Simulation summary

PBE0-D3(BJ) gives the gas-phase reaction Hf(SiH3)(NMe2)3 → Hf(SiH3)(NMe2)2 + NMe2 a Hf-N distance to the leaving ligand in the reactant of 2.011 Å, a total Wiberg-Mayer bond order to the leaving ligand of 1.05, a relaxed force constant of the bond that breaks of 324 N/m, a Bader charge on the leaving ligand in the reactant of -0.57 e and an electronic dissociation energy to unrelaxed fragments of 434 kJ/mol.
PBE0-D3(BJ) gives the gas-phase reaction Hf(NMe2)3(OiPr) → Hf(NMe2)2(OiPr) + NMe2 a Hf-N distance to the leaving ligand in the reactant of 2.034 Å, a total Wiberg-Mayer bond order to the leaving ligand of 0.96, a relaxed force constant of the bond that breaks of 305 N/m, a Bader charge on the leaving ligand in the reactant of -0.60 e and an electronic dissociation energy to unrelaxed fragments of 403 kJ/mol.